DFT results

When neutral interstitial nitrogen ($\mathrm{N_{i}}$) in rhombohedral MgCu$_5$ in R32 (simulation box of 24 atoms) is calculated with N12, the density of states within about 0.4 eV of the Fermi level is 0.294 states/eV per atom.
We ran GGA-PBEsol on orthorhombic cobalt monoboride in Cmcm and found that its density of states within about 0.4 eV of the Fermi level is 0.445 states/eV per atom.
We ran HSEsol on half-Heusler MgNiSb and found that its density of states within about 0.4 eV of the Fermi level is 0.357 states/eV per atom.
We ran r²SCAN on bismuth incorporated on the platinum sublattice ($\mathrm{Bi_{Pt}}$) in L12 Pt$_3$In (doped with 4.17% bismuth) and found that its density of states within about 0.4 eV of the Fermi level is 0.483 states/eV per atom.
When gallium incorporated on the tin sublattice ($\mathrm{Ga_{Sn}}$) in orthorhombic LaIr$_2$SnSb in Cmme (1 out of 6) is calculated with r²SCAN, the density of states within about 0.4 eV of the Fermi level is 0.566 states/eV per atom.
When zirconium incorporated on the titanium sublattice ($\mathrm{Zr_{Ti}}$) in rhombohedral TiCuAl$_5$ in R3m (1 out of 4) is calculated with r²SCAN, the density of states within about 0.4 eV of the Fermi level is 0.531 states/eV per atom.
When Al substituting for B in MnB2 in P6/mmm (1 in 16) is calculated with HSE, the density of states within about 0.4 eV of the Fermi level is 0.076 states/eV per atom, the net spin moment of the cell is 0.015 μB and the largest spin moment on one atom is 3.290 μB.
We ran optB86b-vdW on the neutral nitrogen self-interstitial ($\mathrm{N_{i}}$) in trigonal VW$_3$CN$_3$ in P3m1 (simulation box of 32 atoms) and found that its density of states within about 0.4 eV of the Fermi level is 0.336 states/eV per atom.